CoNi2Si (#11); r2SCAN + SOC; MAE density 0.056 MJ/m³; MCA energy 0.015 meV per magnetic atom
InNiCoNb (#216); r2SCAN + SOC; MAE density -0.077 MJ/m³; MCA energy -0.028 meV per magnetic atom
C12H6MnN2O4 (#15); r2SCAN + SOC; MAE density 0.0013 MJ/m³; MCA energy 0.0023 meV per magnetic atom
FeRh5In4 (P4/mmm); r2SCAN + SOC; MAE density 0.17 MJ/m³; MCA energy 0.16 meV per magnetic atom
HfVPd6 (P4/mmm); r2SCAN + SOC; MAE density 0.0075 MJ/m³; MCA energy 0.0057 meV per magnetic atom
Fe3CoNi2 (Cmmm); r2SCAN + SOC; MAE density 0.72 MJ/m³; MCA energy 0.051 meV per magnetic atom; μ₀H_a 0.88 T; hardness parameter κ 0.46; theoretical maximum energy product 830 kJ/m³
Ti8AuSn2 (C2/m); r2SCAN + SOC; MAE density 0.79 MJ/m³; MCA energy 0.12 meV per magnetic atom
IrCoGe (#62); r2SCAN + SOC; MAE density 2.50 MJ/m³; MCA energy 0.61 meV per magnetic atom; μ₀H_a 14 T; hardness parameter κ 3.99; theoretical maximum energy product 39 kJ/m³
GaInMn2O6 (#146); r2SCAN + SOC; MAE density 0.051 MJ/m³; MCA energy 0.017 meV per magnetic atom
GaCo4Y4 (#12); r2SCAN + SOC; MAE density 0.35 MJ/m³; MCA energy 0.095 meV per magnetic atom; μ₀H_a 3.9 T; hardness parameter κ 2.98; theoretical maximum energy product 10 kJ/m³
RhRuCr2 (#8); r2SCAN + SOC; MAE density 1.23 MJ/m³; MCA energy 0.21 meV per magnetic atom
Ti3Te2Se2 (#12); r2SCAN + SOC; MAE density 0.028 MJ/m³; MCA energy 0.0092 meV per magnetic atom
Pt6RhZr (#123); r2SCAN + SOC; MAE density 1.84 MJ/m³; MCA energy 1.4 meV per magnetic atom
MnMg5O6 (#12); r2SCAN + SOC; MAE density 0.0033 MJ/m³; MCA energy 0.0024 meV per magnetic atom
GaFe3Ge2 (#191); r2SCAN + SOC; MAE density -0.034 MJ/m³; MCA energy -0.0062 meV per magnetic atom
Mn2SrRaO6 (#194); r2SCAN + SOC; MAE density 0.051 MJ/m³; MCA energy 0.020 meV per magnetic atom